At the r2SCAN on HSE06 geometries level, Ca on Al's site next to a vacancy of Al in α-Al2O3 (R-3c) (charge -3, spin 1/2, about C1 symmetry, nucleus: Al with 6 O at 1.83 to 1.98 Å, 1.83 Å from the atom with the most spin) (remark: the isotropic part lacks core polarization) shows an isotropic ²⁷Al hyperfine coupling a of -22.7 MHz and an axial ²⁷Al hyperfine coupling b (A∥ = a + 2b) of 0.63 MHz.
According to r2SCAN on HSE06 geometries, Y on Al's site next to a vacancy of N in wurtzite AlN (P63mc) (charge 0, spin 1/2, about Cs symmetry, nucleus: Al with 4 N at 1.88 to 1.93 Å, 4.78 Å from the atom with the most spin) (remark: the isotropic part lacks core polarization) has an isotropic ²⁷Al hyperfine coupling a of 10.5 MHz and an axial ²⁷Al hyperfine coupling b (A∥ = a + 2b) of 1.11 MHz.